Simulation summary

According to r2SCAN+rVV10, Li2CuAl (space group P42/mmc) has a ΔE_f of -0.1 eV atom⁻¹.